First-principles data

At the HSE06 level, a Cl-on-O substitution (Cl_{O}) in PtCaRa2O6 (Fm-3m, no. 225) (1 of 24 replaced) (remark: doubtful: the cell isn't fully relaxed) shows a density of states N(E) averaged over approximately EF ± 0.4 eV of 0.292 states/eV per atom.

At the HSEsol level, W3TaS4Se4 (Cm, no. 8) shows a density of states N(E) averaged over approximately EF ± 0.4 eV of 0.198 states/eV per atom.

According to SOGGA, WPt9In2 (P4/mmm) has a density of states N(E) averaged over approximately EF ± 0.4 eV of 0.516 states/eV per atom.

At the vdW-DF-cx level, a Sr-on-Ru substitution (Sr_{Ru}) in pyrite-type RuO2 (1 of 8 replaced) shows a density of states N(E) averaged over approximately EF ± 0.4 eV of 0.631 states/eV per atom.

According to HSE06, Al6Cu6Ti (C2/m, no. 12) has a density of states N(E) averaged over approximately EF ± 0.4 eV of 0.250 states/eV per atom.

At the r2SCAN level, a neutral Al vacancy (next to 8 Al and 4 Ta) in Ta2CuAl5 (P4/mmm) (32-atom cell) shows a density of states N(E) averaged over approximately EF ± 0.4 eV of 0.674 states/eV per atom.

According to HSE06, a neutral Hf interstitial (Hf_{i}) in Hf4BaS8 (R-3m, no. 166) (26-site supercell) has a density of states N(E) averaged over approximately EF ± 0.4 eV of 0.268 states/eV per atom.

At the r²SCAN+rVV10 level, a Zn-on-Pt substitution (Zn_{Pt}) in PtV3Hf2 (R-3m, no. 166) (1 of 4 replaced) shows a density of states N(E) averaged over approximately EF ± 0.4 eV of 0.857 states/eV per atom.